{"formula": "β-CrPO₄", "case": "-1.5% biaxial strain in the (001) plane", "xc": "PBE0", "remark": "not the ground state", "net moment [μB per atom]": 0.50}
{"formula": "Sr2NbRuO6", "sg": "P4/mbm", "xc": "r²SCAN", "net moment [μB per atom]": 0.12}
{"formula": "Ti2VSnSe8", "sg": "P-3m1", "case": "-2.4% biaxial strain in the (0001) plane", "xc": "LDA", "net moment [μB per atom]": 0.07}
{"formula": "Fe₂Pt₃Co₃", "sg": "P4mm", "xc": "PBE", "net moment [μB per atom]": 1.46}